Computed values

Compound, Symmetry, Method, Remark, E_form [eV/atom]
Si₂TiZr, Pmn2₁, rMS-RPBEl, doubtful: it includes the strain energy of another functional's geometry, -0.82